Computed values

formula & case & functional & remark & core-electron binding energy shift ΔCEBE of In 3d from the In mean in the defect-free film [eV] \\
\hline
amorphous InGaZnO4 of low density (5.24 g/cm³) & In atom (neighbours O at 2.10, 2.10, 2.11 and 2.15 Å; H at 1.85 Å; nearest metal Zn at 3.25 Å; 1.85 Å from the defect) at interstitial H (charge -1; as H on metal; nearest metals In at 1.9 Å, In at 2.1 Å, Ga at 3.1 Å, Zn at 3.3 Å and Zn at 3.5 Å) & LAK ΔSCF on r²SCAN geometries & not checked against measurements; a learned potential made the glass; usually not the lowest form at this charge; without the cell's charged background, about 0.2 eV higher per unit of positive charge & -0.43 \\